Calculated properties

Within ωB97M-V//ωB97X-D3(BJ), the reactant complex of the gas-phase ligand exchange Rh(acac)3 + AlH3 → RhH(acac)2 + AlH2(acac) (singlet; acac: acetylacetonate) (remark: not checked against measurements) is found to have a 298 K enthalpy referenced to the isolated reactants of -95.7 kJ mol⁻¹.

the reactant complex of the gas-phase protolysis IrCp(CO)2 + HCOOH → Ir(HCOO)(CO)2 + CpH (singlet) was studied in PW6B95-D3(BJ)//ωB97X-D3(BJ) (remark: not checked against measurements), where its 298 K enthalpy referenced to the isolated reactants equals -30.3 kJ mol⁻¹.

Within PW6B95-D3(BJ)//ωB97X-D3(BJ), the pre-reactive complex for the protonolysis reaction TaF₅ + N₂H₄ → Ta(NH₂NH)F₄ + HF in the gas phase (total electron spin 0) (remark: not checked against measurements) is found to have a 298 K enthalpy referenced to the isolated reactants of -131.9 kJ mol⁻¹.

Within PW6B95-D3(BJ)//ωB97X-D3(BJ), an intermediate of the gas-phase ligand exchange SiCl4 + AlH(CH3)2 → SiHCl3 + Al(CH3)2Cl (singlet, with both the old and the new bonds) (remark: not checked against measurements) is found to have a 298 K enthalpy referenced to the isolated reactants of -16.4 kJ mol⁻¹.

Within ωB97M-V//ωB97X-D3(BJ), the reactant complex of the gas-phase insertion WBr5 + SiH2 → W(SiH2Br)Br4 (doublet) (remark: not checked against measurements; strong spin-orbit coupling is left out) is found to have a 298 K enthalpy referenced to the isolated reactants of -127.3 kJ mol⁻¹.

Within r2SCAN-D4//ωB97X-D3(BJ), the reactant complex of the gas-phase reaction Si(CH3)3(OCH3) + Si(O)(OSiH3)2 → Si(CH3)3(OSi(OCH3)(OSiH3)2) (singlet; second reactant: a molecular model of a silanone, which is an Si=O; surface modeled: silica) (remark: not checked against measurements) is found to have a 298 K enthalpy referenced to the isolated reactants of -138.8 kJ mol⁻¹.

Within r2SCAN-D4//ωB97X-D3(BJ), the reactant complex of the gas-phase reaction CoCp(CO) + SiH3OH → CoH(OSiH3)Cp(CO) (triplet; second reactant: a molecular model of a lone silanol, in its smallest model; surface modeled: silica) (remark: not checked against measurements) is found to have a 298 K enthalpy referenced to the isolated reactants of -28.4 kJ mol⁻¹.

the reactant complex of the gas-phase insertion WH2Cp2 + SiCl2 → WH(SiHCl2)Cp2 (singlet) was studied in r2SCAN-D4//ωB97X-D3(BJ) (remark: not checked against measurements), where its 298 K enthalpy referenced to the isolated reactants equals -71.8 kJ mol⁻¹.

an intermediate of the gas-phase oxidative addition Rh(acac) + SiH2Cl2 → Rh(SiH2Cl)(acac)Cl (triplet, with both the old and the new bonds, off the path; acac: acetylacetonate) was studied in PBE0-D3(BJ)//ωB97X-D3(BJ) (remark: not checked against measurements; a ground state's spin is unsure), where its 298 K enthalpy referenced to the isolated reactants equals -129.6 kJ mol⁻¹.

Within ωB97M-V//ωB97X-D3(BJ), the reactant-side complex (gas-phase addition, MoO₂Br₂ + NH₃ → MoO(NH₂)(OH)Br₂) (total electron spin 0) (remark: not checked against measurements) is found to have a 298 K enthalpy referenced to the isolated reactants of -66.0 kJ mol⁻¹.

the reactant complex of the gas-phase abstraction Ru(cymene)(tmm) + CH3 → Ru(cyclo[C(C(CH3)2)CHCHC(CH3)CHCH])(tmm) + CH4 (doublet; cymene: p-cymene, tmm: trimethylenemethane) was studied in ωB97M-V//ωB97X-D3(BJ) (remark: not checked against measurements), where its 298 K enthalpy referenced to the isolated reactants equals -3.9 kJ mol⁻¹.

the reactant complex of the gas-phase abstraction Al(CH3CH(CH3)O)(CH3)2 + OH → Al(CH3C(CH3)O)(CH3)2 + H2O (calculated as a doublet) was studied in PW6B95-D3(BJ)//ωB97X-D3(BJ) (remark: not checked against measurements), where its 298 K enthalpy referenced to the isolated reactants equals -217.3 kJ mol⁻¹.